First-principles data

CaAu2In2(100) (I4/mmm) (8.6 Å thick film) was studied in r²SCAN, where its near-Fermi-level density of states (DOS, window half-width ≈ 0.2 eV) equals 0.577 states/eV per atom.